DFT results

According to DFT-r2SCAN, beta1-NiZn (P4/mmm) has a near-Fermi-level density of states (DOS, window half-width ≈ 0.2 eV) of 0.283 states/eV per atom and a ⟨vF⟩ of 7.431 10⁵ m/s.
According to DFT-PBEsol, a neutral Ti vacancy defect (Vac(Ti)) in a sheet of ZrTiPTe2 (supercell size: 35 atoms) has a vertical distance between the top and bottom atoms of 6.484 Å, a mean radial shift ⟨Δr⟩ of the defect's first neighbours (negative if inward) of -0.057 Å and a largest displacement of a host atom of 0.085 Å.